Calculated properties

Calculations on the (010) surface of TaW (space group Cmm2) (4.6 Å film) with DFT (PBEsol) yield a nearest-neighbor distance averaged over all atoms of 2.652 Å, a film thickness (nucleus to nucleus) of 2.294 Å and a closest atom–atom distance of 2.546 Å. Calculations on hcp ruthenium (10-10) (space group #194) (9.4 Å slab) with DFT (PBE) yield an average DOS within approximately ±0.2 eV of the Fermi level of 1.380 states/eV per atom. With rev-vdW-DF2, we obtain for chalcopyrite magnesium germanium phosphide (110) (4.1 Å slab) an IP of 5.8 eV. With DFT-LDA, we obtain for a 2D sheet of alpha-tin monoxide (space group #129) (3 ML) an electron affinity (EA) of 4.3 eV. Experimentally, SnO (P4/nmm) has an electron affinity of 3.8 eV (printed film about 4 nm thick, UPS). With DFT (PBEsol), we obtain for Cu substituting for Au in LaAu (space group Cmcm) (under -0.5% of biaxial strain in the (001) plane, 1 in 12) a substitutional energy of 1.4 eV. With SevenNet-0 (machine-learned potential), we obtain for ordered Hf0.25Ti0.75N (space group #65) a formation energy from the elements of -1.8 eV/atom. Calculations on the (100) surface of beta-Hg (space group I4/mmm) (13.3 Å film) with DFT-LDA yield an electron work function of 3.6 eV. When Hg (solid, R-3m) is measured, the work function is 4.49 eV (83 to 234 K, photoelectric threshold). With DFT (PBEsol), we obtain for the (010) surface of InAlP2 (space group Pmc21) (6.9 Å film) an electron affinity (EA) of 3.9 eV. With DFT (PBEsol), we obtain for O incorporated on the N sublattice (next to 6 W) in W3Ta2CN4 (space group #187) (25% O substitution) an average DOS within approximately ±0.4 eV of the Fermi level of 0.343 states/eV per atom. Calculations on bismuth oxysulfide (101) (space group #139) (7.3 Å slab) with PBE+D3(BJ) yield an electron affinity (EA) of 2.8 eV. Calculations on ordered InTe0.25Se0.375S0.375 (space group #156) with PBE+D3(BJ) yield a volume of 29 A^3/atom. With r2SCAN meta-GGA, we obtain for a (110) slab of indium antimonide (ca. 9 Å thick, outermost antimony exchanged for phosphorus) an electron affinity (EA) of 4.4 eV.